Simulation summary

compound  space group  method  result
Ba-Zn-In compound BaZn2In2  I4/mmm  r2SCAN  interband ε2 (3 eV) 14; interband ε2 (5 eV) 4.6
BaAgGe  Pmma  r2SCAN  formation energy -0.46 eV/atom